Computed values

r2SCAN run on tetragonal LaOCl in P4/nmm finished: highest polar longitudinal frequency = 536 cm-1
r2SCAN run on Ag2MgGeO4 in I-4 finished: highest polar longitudinal frequency = 786 cm-1
r2SCAN run on ordered Mg0.5Cd0.5S in R3m finished: highest polar longitudinal frequency = 395 cm-1
r2SCAN run on CaTi(SO4)3 in R3c finished: highest polar longitudinal frequency = 1326 cm-1
r2SCAN run on Ce(AsO4)F in Pnma finished: highest polar longitudinal frequency = 936 cm-1
r2SCAN run on MgAlF5·2H2O in Imma finished: highest polar longitudinal frequency = 3716 cm-1
r2SCAN run on AgMg2InS4 in I-42m finished: highest polar longitudinal frequency = 391 cm-1
r²SCAN+U and HSE06 run on CaVF6 in P-1 finished: highest polar longitudinal frequency = 723 cm-1
r2SCAN run on ZnIn2GeO6 in R3 finished: highest polar longitudinal frequency = 674 cm-1
r2SCAN run on B3 zinc(II) oxide finished: highest polar longitudinal frequency = 559 cm-1 [measured: ZnO (phase not stated): zone-centre LO phonon 581 cm⁻¹ (single crystal, 2 K, photoluminescence peak spacing)]
r²SCAN and r²SCAN+rVV10 run on CsYbCl3 in Pm-3m finished: highest polar longitudinal frequency = 274 cm-1
r2SCAN run on CaAlO(BO3) in Ccc2 finished: highest polar longitudinal frequency = 1389 cm-1